Calculated properties

PBEsol predicts that a neutral Te vacancy (VTe) in Ga2S2Te [I4_1md] (30-site supercell) has an average nearest-neighbor outward relaxation at the defect site of 0.229 Å and a largest displacement magnitude among host-lattice atoms of 1.388 Å.

PBE predicts that the HfVO4 (110) surface [I4_1md] (d_slab = 7.1 Å) has a ⟨dNN⟩ of 1.884 Å, a vertical distance between the film's topmost and bottommost nuclei of 6.678 Å and a shortest nearest-neighbor distance of 1.736 Å.

PBE gives a neutral Se vacancy (VSe) (site 2 of 2) in Zn3SSe2 [P3m1] (24-atom host supercell, chemical potentials taken from the elemental phases) an E_f of 3.3 eV.

r²SCAN gives Ga substituting for Li (GaLi) in LiPd7 [Fm-3m] (substitution level 1/4) (remark: doubtful) a substitution energy E_sub of -0.5 eV.

r²SCAN gives SrPtAs [P6_3/mmc] (remark: doubtful) a DOS within ~0.4 eV of EF of 0.523 states/eV per atom.

PET-OMAD-S (machine-learned potential) gives an isolated sheet of NbWS4 a ΔHf of -1.0 eV/atom.

HSEsol gives a neutral O vacancy in Li6O2ClBr [P4/mmm] (30-atom cell) a computed width of the largest electronic gap close to EF of 3.462 eV and a computed energy separation between the highest filled and lowest empty states of 2.215 eV.

PBE0@PBE predicts that the HfSnS4 (010) surface [Pc] (d_slab = 18.9 Å) has an EA of 5.0 eV.

r²SCAN predicts that Zr2TiPtSi4 [Pm] has a unit-cell edge length a of 5.246 Å, a b of 3.808 Å and a lattice constant c of 6.498 Å.

PET-OMAD-S (machine-learned potential) gives BaHgPb [C2/m] a ΔHf of -0.6 eV/atom.

PBE+D3(BJ) predicts that an isolated sheet of ordered GaTe0.5Se0.5 [R3m] (2-layer slab) (remark: doubtful) has an ionisation energy of 4.8 eV.

PBE gives a neutral Al vacancy (VAl) (next to 6 Al, 2 Cu, 2 Mo and 2 W) in WMoCuAl5 [P4/mmm] (32-site supercell) a DOS within ~0.4 eV of EF of 0.356 states/eV per atom.

MACE-MPA-0+D3(BJ) (machine-learned potential) predicts that Ba2ZrTiO6 [P4mm] has an atomic volume of 14 Å^3/atom.

r²SCAN predicts that Zn substituting for Al (ZnAl) in IrCuAl4 [I422] (substitution level 1/16) has a substitution energy E_sub of 0.6 eV.

Experimentally, SiO2 (amorphous, fused silica) has a band gap of 9.0 eV (298 K). mBJ predicts that SiO2 [C2/c] has a computed width of the largest electronic gap close to EF of 8.848 eV and a computed energy separation between the highest filled and lowest empty states of 8.848 eV.

r²SCAN gives Se substituting for P (SeP) in zinc-blende AlP [F-43m] (substitution level 1/27) a unit-cell edge length a of 5.476 Å, an average of the 4 shortest interatomic distances from the doping site of 2.519 Å and a ΔV_atom/V_atom of 0.154 %.

PBE predicts that the 1T-NiTe2 (10-10) surface [P-3m1] (d_slab = 10.0 Å) has a ⟨dNN⟩ of 2.537 Å, a vertical distance between the film's topmost and bottommost nuclei of 8.723 Å and a shortest nearest-neighbor distance of 2.533 Å.

PBEsol gives Li2ScAg2 [C2/m] a ΔHf of -0.2 eV/atom.

r²SCAN gives the RuCuAl4 (11-20) surface [R-3m] (d_slab = 8.1 Å) a surface energy per unit area of 1.5 J m⁻².

r²SCAN gives ordered Sn0.25Ge0.75O2 [C2] an atomic volume of 15 Å^3/atom.

LDA gives an isolated sheet of ScGe2SbSe5 [P3m1] (layer count 1) (remark: doubtful) an EA of 4.4 eV.

LDA predicts that HfTaC2 [R-3m] has a DOS within ~0.2 eV of EF of 0.275 states/eV per atom and a ⟨vF⟩ of 7.473 10⁵ m/s.

In experiments on MnO (R-3m), the ordered moment is 4.45 μB (AF rB1 (rhombohedrally distorted B1), for Mn). r²SCAN gives MnO [R-3m] a max. atomic spin moment ms of 4.429 μ_B.

HSE06@PBE predicts that an isolated sheet of ordered InSe0.5S0.5 [R3m] (3-layer slab) has a computed bandgap of 1.5 eV.

rVV10 predicts that Al substituting for Si (AlSi) in CaMnSi [P4/nmm] (doped with 12.5% aluminum) has a DOS within ~0.4 eV of EF of 0.770 states/eV per atom, an electron spin polarization in an energy window around EF of -15.18 %, a total spin magnetic moment of the cell of 13.6 μ_B and a max. atomic spin moment ms of 1.998 μ_B.

optB88-vdW predicts that Ag substituting for Zn (AgZn) in NiZnAl4 [I422] (substitution level 1/4) (remark: doubtful: it includes the strain energy of another functional's geometry) has a substitution energy E_sub of 0.5 eV.

CHGNet 0.3.0 (machine-learned potential) predicts that the antifluorite K2S (111) surface (d_slab = 17.2 Å) has a surface energy per unit area of 0.1 J m⁻².

PBEsol gives Sn substituting for Al (SnAl) (next to 8 Al and 4 Nb) in TiNbAl6 [P4/mmm] (substitution level 1/24) a DOS within ~0.4 eV of EF of 0.300 states/eV per atom.

r²SCAN gives the SrAgAs (11-20) surface [P6_3/mmc] (d_slab = 6.7 Å) a ⟨dNN⟩ of 2.752 Å, a vertical distance between the film's topmost and bottommost nuclei of 4.852 Å and a shortest nearest-neighbor distance of 2.533 Å.

PW91 gives ordered Zr0.5Ti0.5Si [Pmc2_1] (remark: doubtful: it includes the strain energy of another functional's geometry) a ΔHf of -0.8 eV/atom.

PBEsol predicts that Ru substituting for Fe (RuFe) (site 2 of 2) in TaFe2 [P6_3/mmc] (doped with 12.5% ruthenium) (remark: doubtful) has a unit-cell edge length a of 4.727 Å, a lattice constant c of 7.842 Å, an average of the 6 shortest interatomic distances from the doping site of 2.459 Å and a ΔV_atom/V_atom of 2.693 %.

PBEsol gives an isolated sheet of ordered ZrSeTe0.5S0.5 a computed bandgap of 0.0 eV.